crystal; symmetry; case; functional; result
gallium nitride; -; fluorine at an interstitial site next to a substitutional magnesium impurity at the gallium site, charge -1, spin 1/2, about Cs symmetry, nucleus: Ga with 4 N at 1.95 to 1.96 Å, 2.7 Å from the atom with the most spin; DD-PBE0 on HSE06 geometries; "e²qQ/h for ⁶⁹Ga 4.90 MHz; Voronoi spin population of the atom -0.001 electrons"
β-gallium oxide; C2/m; substitutional manganese impurity at the gallium site, charge -1, spin 5/2, on the Ga site with 6 O at a mean 2.00 Å, about Cs symmetry, nucleus: Ga with 4 O at 1.80 to 1.87 Å, 3.27 Å from the atom with the most spin, mean of 2 alike; DFT-HSE06; "e²qQ/h for ⁶⁹Ga -19.8 MHz; electric field gradient asymmetry parameter 0.61; Voronoi spin population of the atom 0.004 electrons; l = 0 projected spin population in the atom's PAW sphere 0.001 electrons; PAW-sphere p spin population of the atom 0.002 electrons; d-projected spin magnetization within the atom's PAW sphere 0.001 electrons"